Computed values

Cl2 Mn1, freestanding sheet
functional: revPBE
remark: not the ground state
enthalpy of formation: -1.27 eV atom⁻¹

GaB2N2P (P3m1)
functional: MS2
remark: doubtful: it includes the strain energy of another functional's geometry
enthalpy of formation: -0.27 eV atom⁻¹

N1 Ta1 (#194)
functional: LDA
enthalpy of formation: -1.33 eV atom⁻¹
expt.: N1 Ta1 (hexagonal): formation enthalpy = -1.308 eV/atom

hexagonal GaP
functional: PET-MAD-S 1.6+D3(BJ) (machine-learned potential)
enthalpy of formation: -0.51 eV atom⁻¹
expt.: GaP (cubic, F-43m): formation enthalpy = -102 kJ/mol

C1 Hf3 N1 (#160)
functional: SCAN
remark: doubtful: it includes the strain energy of another functional's geometry
enthalpy of formation: -1.29 eV atom⁻¹

S4 Se2 Sn2 Ta1 (#164)
functional: SCAN
remark: doubtful: it includes the strain energy of another functional's geometry
enthalpy of formation: -0.57 eV atom⁻¹

Ag1 Al5 Co1 (#8)
functional: PBEsol
enthalpy of formation: -0.13 eV atom⁻¹

Cr1 N5 Zr4 (#87)
functional: PBEsol
enthalpy of formation: -1.63 eV atom⁻¹

Cd1 N2 Si1 (#156)
functional: PBEsol
enthalpy of formation: -0.24 eV atom⁻¹

Eu1 Lu2 O4 (#62)
functional: PBE+U
enthalpy of formation: -3.83 eV atom⁻¹

Bi1 Mn2 O6 Sb1 (#146), FM state
functional: PBE
enthalpy of formation: -1.43 eV atom⁻¹

InBP2 (R3m)
functional: r2SCAN
enthalpy of formation: 0.07 eV atom⁻¹

Hf1 O6 Sr2 Ta1 (#123)
functional: PBEsol
enthalpy of formation: -3.19 eV atom⁻¹

In2 O4 Pb1 (#40)
functional: PBEsol
enthalpy of formation: -1.34 eV atom⁻¹

Sb1 Sn1 (#194)
functional: PBE
enthalpy of formation: 0.03 eV atom⁻¹

Ge1 Hf1 Si1 Ti1 (#25)
functional: SCAN
remark: doubtful: it includes the strain energy of another functional's geometry
enthalpy of formation: -0.48 eV atom⁻¹